DFT results

1. fluorite-type NiSi₂, C substitutional on Si: RPBE (remark: not checked against measurements) relaxation volume -8.1 Å³, slope of the formation energy with tensile biaxial strain in the (001) plane 41 meV/%, slope of the formation energy with tensile strain under uniaxial stress along [100] 12 meV/%
2. gas-phase dissociative electron attachment e⁻ + TiCpF2 → TiF2 + Cp⁻: ωB97M-V//ωB97X-D3(BJ) (remark: not checked against measurements) thermochemical threshold energy at 0 K 2.33 eV
3. clean tungsten (110) surface, reaction [C6H5N]H* + Hf(MeCp)2Me(OMe) → [C6H5N]Hf(MeCp)2(OMe)* + CH4 (Hf(MeCp)2Me(OMe) = methoxo(methyl)bis(methylcyclopentadienyl)hafnium) at a full inhibitor layer of aniline (bound by aniline → C6H6N* + ½ H2; 2.0 per nm²), 10 Pa gas pressure, 1.48 nm² cell: transition-state theory on r2SCAN+rVV10 (remark: not checked against measurements; a spectator ligand has slipped on or left its metal; with estimated vibrations) log10 of the prefactor of the reaction from the adsorbed state in s⁻¹ (250 °C) 10.7, log10 of the rate constant of the reaction from the adsorbed state in s⁻¹ (250 °C) -0.4
4. layer of adsorbed CH3C(NCH3)2 on the Ni/Si-terminated NiSi(111) slab, 1.16 nm² cell, Me-amd: N,N'-dimethylacetamidinate: RPBE//rev-vdW-DF2 (remark: not checked against measurements; a forced packing, past saturation) mean formation energy per adsorbate (4.3 per nm², against CH4(g), NH3(g) and H2(g)) 6.31 eV, mean formation energy per adsorbate (5.2 per nm², against CH4(g), NH3(g) and H2(g)) 7.10 eV
5. gas-phase reaction MoCp(CO)2(NO) → MoCp(CO)2 + NO: RPBE//PBE0-D3(BJ) (remark: not checked against measurements; a ground state's spin is unsure) reaction enthalpy at 298 K 345.7 kJ/mol
6. InGaZnO₄ in a low-density amorphous state at 5.24 g/cm³, O atom (bonded to 1 In and 2 Ga; 3.16 Å from the defect) at an O vacancy (charge 0; the missing O was bonded to 2 In and 2 Zn; nearest metals In at 1.7 Å, Zn at 1.9 Å, In at 2.1 Å, Zn at 2.1 Å and Ga at 3.4 Å): HSE06 on r2SCAN geometries (remark: such values missed their lab check; a learned potential made the glass) quadrupole coupling C_Q of ¹⁷O 5.16 MHz
7. hydroxylated monoclinic HfO2(-111), with 2.3 terminal OH and 2.3 bridging OH per nm², surface Hf atom (bonded to 6 O, and to N of the adsorbate; 1.8 Å below the adsorbate-free surface's top heavy atom) beside the adsorbed product of the step O-Hf(NEtMe)3* → O-HfH(NEtMe)2* + MeN=CHMe (earlier: Hf(NEtMe)4 binds at O-H and loses NEtMe as HNEtMe), coverage 0.76 per nm²: PBEsol ΔSCF on r2SCAN+rVV10 geometries (remark: its lab check passed, but had no case like this; the product may have lower forms; less sure for a transition metal in a compound) core-level Hf 4f7/2 binding-energy shift (relative to the substrate's own line) 0.01 eV
8. m-HfO₂ (-111) slab in vacuum (P21/c, 6 cation layers), bare, doped with 1 Ta for Hf and 1 N for O per 44 Å² cell, dopants in the outermost cation layer: one-shot HSE06 on r2SCAN+rVV10 orbitals and geometries (remark: not checked against measurements) solution energy (taking up monoclinic TaON and giving off monoclinic HfO2) 0.065 eV per Ta